We ran r²SCAN on NiLaPH₂ [P6₃/mmc] and found that its calculated bandgap energy is 0.00 eV. When MgPd2Bi [P4/mmm] is calculated with r²SCAN, the calculated bandgap energy is 0.00 eV.